Computed values

| crystal | functional | remark | intrinsic activation energy of the surface step, from the adsorbed reactant [eV] |
|---|---|---|---|
| Rh(CH₃)(PF₃)₂(a) → Rh(PF₃)₂(a) + CH₃(a) on the rhodium (100) surface | r2SCAN+rVV10//rev-vdW-DF2 | the same calculation in rev-vdW-DF2 missed its lab check; a bond is so stretched that an adsorbate may be little more than its pieces; the barrier may be far too high, as the path may not begin at the reactant's lowest pose | 0.35 |